Simulation summary

When silver impurity atoms dissolved in cubic rhodium (space group Fm-3m, no. 225) is calculated with optB86b-vdW on r2SCAN geometries (remark: the same calculation in r2SCAN missed its lab check on differences between solutes), the equilibrium activation enthalpy of vacancy-assisted diffusion, with its most stable site as the zero of energy is 3.70 eV.